Calculated properties

Task: estimate the r2SCAN+rVV10 result for NaMnCl3 in R-3.
Answer: net moment 1.0 μB per atom

Task: estimate the r2SCAN meta-GGA result for a (100)-oriented tetragonal Sr2Cu2CoO2S2 surface in I4/mmm, #139 (d_slab = 7.6 Å).
Answer: net moment 0.3 μB per atom

Task: estimate the BEEF-vdW result for a (0001)-oriented rhombohedral Ru3Co2Ni2 surface in R-3m, #166 (d_slab = 14.3 Å).
Answer: net moment 0.3 μB per atom

Task: estimate the r2SCAN meta-GGA result for the (100) surface of Fe4Co5 in I4/mmm (8.4 Å film).
Answer: net moment 2.4 μB per atom